Simulation summary

RPBE//r2SCAN+rVV10 run on a-SiO2 with 4.1 surface OH sites per nm², etch step (*O)SiCl3 + HF(g) → *OH + SiCl3F(g) (HF breaking the last Si-O back bond; once the site has reacted with 2 HCl), at the Si that starts bonded to O at 1.61, Cl at 2.01, Cl at 2.03 and Cl at 2.04 Å, whose 1.61 Å bond breaks, 1.45 nm² cell (remark: not checked against measurements; one patch of a glass that a learned potential made; one site of one small amorphous model; the surface is metastable, as it has a lower form) finished: pre-reaction adsorption energy (negative = favorable) = -0.30 eV, overall reaction energy (isolated reactants to isolated products) = -0.52 eV, reaction energy ΔE at the most favourable site found (isolated reactants to isolated products) = -0.60 eV, ΔE (separated reactants → adsorbed products) = -0.36 eV
ωB97M-V//r2SCAN+rVV10 with a CCSD(T) cluster correction run on hydrogen-terminated Si(001)-2×1 surface with SB steps in the non-rebonded configuration, reaction SiHCl(g) + H* → SiH2Cl* (insertion in a surface bond) at a surface Si atom at a step's edge, 4.73 nm² cell (remark: not checked against measurements) finished: adsorption energy prior to reaction, negative for binding = -0.60 eV, overall reaction energy, from the separated reactants to the product = -2.25 eV
rev-vdW-DF2//r2SCAN+rVV10 run on H/Si(001)-(2×1), H-covered everywhere but the reaction site, reaction NH3(g) → NH2* + H* (dissociative adsorption) at the two atoms of one dimer (bare Ge and bare Ge), 2.36 nm² cell (remark: not checked against measurements) finished: adsorption energy prior to reaction, negative for binding = -1.02 eV, overall reaction energy, from the separated reactants to the product = -0.93 eV
rev-vdW-DF2//r2SCAN+rVV10 run on Ge(111), with one H on each top Ge atom, etch step (*Ge)SiI3 + I2(g) → *GeI + SiI4(g) (I2 breaking the last Si-Ge back bond), 1.25 nm² cell (remark: not checked against measurements) finished: pre-reaction adsorption energy (negative = favorable) = -0.58 eV, overall reaction energy (isolated reactants to isolated products) = -1.08 eV, ΔE (separated reactants → adsorbed products) = -1.56 eV, desorption energy E_des of the volatile product = 0.48 eV